Computed values

According to AM05, orthorhombic Pd2PtTi [Cmcm] (fixed TiPtNi2 cell) has a calculated band gap of 0.0 eV. At the HSE12s level, monoclinic AlIn5 [C2/m] (fixed In5Sn cell) shows a calculated band gap of 0.0 eV. According to DFT-LDA, cubic Co2Si [Fm-3m] (fixed Ir2Si cell) has a calculated band gap of 0.0 eV. In experiments on unstrained Co2Si (Pnma), the band gap is 0 eV (metallic, no gap). At the HSE06 hybrid DFT level, tetragonal Li4OI2 [I4/mmm] shows a calculated band gap of 5.4 eV. At the HSE06 hybrid DFT level, CaYC4 [Cmmm] (+3% uniaxial strain along [001], other dimensions held) shows a calculated band gap of 0.0 eV. According to HSE06 hybrid DFT, cubic YLiRb2I6 [Fm-3m] (fixed Cs2LiYI6 cell) has a calculated band gap of 4.1 eV. According to rVV10, orthorhombic GaCu5 [Cmmm] (under biaxial strain of +1% in the (001) plane) has a calculated band gap of 0.0 eV. According to DFT (PBEsol), hexagonal Ca4N2ClI [P-6m2] has a calculated band gap of 2.2 eV. According to r2SCAN meta-GGA, cubic ScYF6 [Fm-3m] (fixed YGaF6 cell) has a calculated band gap of 8.2 eV. According to HISS, hexagonal FeMn5 [P-62m] (+1.12% shear deformation between [11-20] and [1-100]) has a calculated band gap of 0.0 eV. At the DFT (PBEsol) level, Pt2Cu5Ni [I4/mmm] (+1% biaxial strain in the (100) plane) shows a calculated band gap of 0.0 eV. According to HSE06 hybrid DFT, CaMnBr5Cl [P1] has a calculated band gap of 1.1 eV. At the HSE06 hybrid DFT level, monoclinic GaGeTe [C2/m] (ε = +2.25% along [100], all other strain components zero) shows a calculated band gap of 0.6 eV. According to HISS+SOC, tetragonal YAgCa2 [P4mm] has a calculated band gap of 0.0 eV. At the r2SCAN meta-GGA level, Cs2Ca2SbBi [P4mm] shows a calculated band gap of 1.8 eV. At the DFT (PBEsol) level, tetragonal YbCs2Cl4 [I4/mmm] shows a calculated band gap of 0.6 eV. According to DFT (PBEsol), orthorhombic AuMoTa [Cmmm] has a calculated band gap of 0.0 eV. At the HSE06 hybrid DFT level, spinel CdIn2O4 [Fd-3m] shows a calculated band gap of 2.5 eV. According to MN12-SX, Pb2LaNbO6 [I4/m] (on the lattice of Ba2LaNbO6) has a calculated band gap of 2.8 eV. According to WC, orthorhombic CaRbCsBrI3 [Imm2] (fixed CsRbCaClI3 cell) has a calculated band gap of 3.8 eV. At the SCAN level, tetragonal In3CuSb2Te2 [P-4m2] shows a calculated band gap of 0.0 eV. At the GW (G₀W₀@r2SCAN) level, Ga2BAs2Sb [Imm2] shows a calculated band gap of 1.3 eV. According to TPSSh, monoclinic CaSr3Se8 [P2] (+2.4% [001] uniaxial strain) has a calculated band gap of 1.3 eV. At the HSE06 hybrid DFT level, Ra2LaFeO6 [Fm-3m] (remark: not the ground state) shows a calculated band gap of 2.1 eV.